The (11-20) surface of CuHfNS [R-3m] (7.2 Å film) was studied in r²SCAN+D3(BJ)-ATM, where its electron affinity (EA) equals 4.14 eV.

A (010) thin film of intermetallic CaNiAl (thickness ≈ 8 Å, indices referred to the ordered cell, Pd substituted for the outermost Ni) was studied in DFT-PBEsol, where its nearest-neighbor distance averaged over all atoms equals 2.620 Å, its distance between the outermost atomic planes equals 6.738 Å and its shortest interatomic distance between a substituted site and the remainder of the film equals 2.442 Å.